HSE06 gives Zr4NbC4 (I4/m, tetragonal) (remark: without LO-TO splitting) a highest zone-center phonon frequency of 664 cm⁻¹.

MACE-MPA-0 (machine-learned potential) predicts that Ir7Al3 (C2/m, monoclinic) (remark: without LO-TO splitting) has a highest zone-center phonon frequency of 342 cm⁻¹.

PET-OMat-S (machine-learned potential) gives FeIrNi6 (P4/mmm, tetragonal) (remark: without LO-TO splitting) a highest zone-center phonon frequency of 258 cm⁻¹.

PET-OMAD-S (machine-learned potential) predicts that TiNbSn2As2 (P4mm, tetragonal) (remark: without LO-TO splitting) has a highest zone-center phonon frequency of 283 cm⁻¹.

BEEF-vdW gives BaSrHgPb (F-43m, cubic) (remark: without LO-TO splitting) a highest zone-center phonon frequency of 90 cm⁻¹.

SevenNet-l3i5 (machine-learned potential) predicts that Mg2ZrCu (P4/mmm) (remark: without LO-TO splitting) has a highest zone-center phonon frequency of 258 cm⁻¹.

SevenNet-0 (machine-learned potential) predicts that SrCaCo4Al4N8 (P1, triclinic) (remark: without LO-TO splitting) has a highest zone-center phonon frequency of 616 cm⁻¹.

SevenNet-0 (machine-learned potential) predicts that Cd3Zn3S2Se4 (P3m1, trigonal) (remark: without LO-TO splitting) has a highest zone-center phonon frequency of 268 cm⁻¹.

PET-OMat-S (machine-learned potential) gives Ti3Pb5 (Pmmm, orthorhombic) (remark: without LO-TO splitting) a highest zone-center phonon frequency of 222 cm⁻¹.

PET-OMat-S (machine-learned potential) gives HfWSi (P-62m) (remark: without LO-TO splitting) a highest zone-center phonon frequency of 427 cm⁻¹.

PBEsol gives Ba2AgNiSb2 (P-6m2) (remark: without LO-TO splitting) a highest zone-center phonon frequency of 192 cm⁻¹.

r2SCAN gives TiBi2FeO6 (R3) (remark: without LO-TO splitting) a highest zone-center phonon frequency of 662 cm⁻¹.

PET-OMAD-S (machine-learned potential) gives Sr2AgPd3Al4 (P-4m2, tetragonal) (remark: without LO-TO splitting) a highest zone-center phonon frequency of 287 cm⁻¹.

rVV10 predicts that C5H10N2O6 (P21) (remark: without LO-TO splitting) has a highest zone-center phonon frequency of 3517 cm⁻¹.

HSE06 gives HfIrPd (Cmcm, orthorhombic) (remark: without LO-TO splitting) a highest zone-center phonon frequency of 248 cm⁻¹.

LDA predicts that InLiO2 (P63/mmc) (remark: without LO-TO splitting) has a highest zone-center phonon frequency of 934 cm⁻¹.

PBEsol predicts that yttrium oxytelluride (I4/mmm, tetragonal) (biaxially strained by +2% in the (110) plane) (remark: without LO-TO splitting) has a highest zone-center phonon frequency of 521 cm⁻¹.

EAM (force field) predicts that Co6AgCu (C2/m) (remark: without LO-TO splitting) has a highest zone-center phonon frequency of 282 cm⁻¹.

vdW-DF2 gives germanium carbide (P63/mmc, hexagonal) (remark: without LO-TO splitting) a highest zone-center phonon frequency of 778 cm⁻¹.

r²SCAN+D3(BJ) predicts that C16H12N2O8PtS4 (P-1, triclinic) (at 4 GPa) (remark: without LO-TO splitting) has a highest zone-center phonon frequency of 3272 cm⁻¹.

LDA predicts that TaPd2Cu (I4/mmm, tetragonal) (remark: without LO-TO splitting) has a highest zone-center phonon frequency of 236 cm⁻¹.

SevenNet-0 (machine-learned potential) predicts that Na3SiTe3 (C2/m) (remark: without LO-TO splitting) has a highest zone-center phonon frequency of 423 cm⁻¹.

MACE-MPA-0 (machine-learned potential) gives Ag4ScGaB2S8 (C2, monoclinic) (remark: without LO-TO splitting) a highest zone-center phonon frequency of 575 cm⁻¹.

PBEsol predicts that AlB2-type HfB2 (P6/mmm) (+3% uniaxial strain along [0001]) (remark: without LO-TO splitting) has a highest zone-center phonon frequency of 840 cm⁻¹.